Simulation summary

Formula  Case  Functional  Remark  Result
InGaZnO4 in the amorphous phase  O atom (bonded to 2 In and 1 Zn; 3.23 Å from the defect) at an O vacancy holding one H (charge +1; as H on metal; the missing O was bonded to 1 In, 1 Ga and 1 Zn; nearest metals Zn at 1.9 Å, Ga at 2.0 Å, In at 2.2 Å, Ga at 2.6 Å and Ga at 2.9 Å)  LAK on r2SCAN geometries  such values missed their lab check; a learned potential made the glass  oxygen-17 quadrupolar coupling C_Q 5.27 MHz
α-cristobalite SiO2(101) with 4.9 single Si-OH groups per nm²  reaction Ge-O-H* + HfCl4 → Ge-O-HfCl3* + HCl (next cycle's ligand exchange; following O-H* + GeCl4 → O-GeCl3* + HCl and then O-GeCl3* + H2O → O-GeCl2(OH)* + HCl and then O-GeCl2(OH)* + H2O → O-GeCl(OH)2* + HCl and then O-GeCl(OH)2* + H2O → O-Ge(OH)3* + HCl; the grafted Ge is bonded to one O of the surface), surface supercell of 1.63 nm²  r2SCAN+rVV10  this method missed its lab check on barriers  ΔE‡ (from the adsorbed state) 0.92 eV; ETS − E(separated reactants) -0.57 eV; reverse barrier from the adsorbed products 0.23 eV; overall barrier height, largest energy difference between any state and a later, higher one, counting desorption 1.21 eV